Calculated properties

Q: What does r2SCAN+rVV10 give for In(101) on a Ta-terminated Ta<sub>2</sub>N(10−11) substrate?
A: The work of interfacial separation per unit area is 3.12 J/m2, the W<sub>adh</sub> (upper limit 2 × metal surface energy) is 1.03 J/m2, the Young–Dupré contact angle is 0 ° and the interface spacing is 1.53 angstrom.

Task: estimate the r2SCAN+rVV10 with HSE06 band edges result for Pnma Sb2S3(100) on F-43m BN(110).
Answer: valence band offset ΔE<sub>v</sub> (positive if lower in BN) 1.48 eV and conduction band offset ΔE<sub>c</sub> (positive if lower in BN) -2.53 eV

Q: What does HSE06 + spin-orbit coupling give for GaP/AlAs0.1875P0.8125 on Al0.3125Ga0.6875P(001)?
A: The conduction band offset ΔE<sub>c</sub> (positive if lower in GaP) is -0.589 eV, the valence band offset ΔE<sub>v</sub> (positive if lower in AlAs<sub>0.1875</sub>P<sub>0.8125</sub>) is 0.440 eV, the calculated E<sub>g</sub>(GaP) is 2.195 eV and the calculated E<sub>g</sub>(AlAs<sub>0.1875</sub>P<sub>0.8125</sub>) is 2.046 eV.

Q: What does DFT (r2SCAN) give for a WIr<sub>3</sub>/ZnSe(001) stack?
A: The interfacial energy σ is 1.83 J/m2.